magnesium zirconium nitride Mg₂ZrN₂ (No. 164), -2% [0001] uniaxial strain; hybrid DFT (HSE06); lowest optical phonon at the zone centre (negative if imaginary) 167.7 cm⁻¹
ordered Mg₀.₅Hg₀.₅SnP₂ (No. 82), -0.8% [001] uniaxial strain; DD-RSH-CAM; computed smallest direct gap 1.255 eV
SrTiO3 (P21/m); DFT (r2SCAN); mean electronic relative permittivity 3.351; long-wavelength refractive index (mean over directions) 1.831 [experiment: SrTiO3 (Pm-3m): electronic permittivity = 6.1 (from refractive index squared); SrTiO3 (cubic perovskite, Pm-3m): refractive index = 2.38 (at 633 nm, 298 K)]
manganese gallium germanide Mn₂GaGe (No. 225); hybrid DFT (HSE06); lowest optical phonon at the zone centre (negative if imaginary) 109.8 cm⁻¹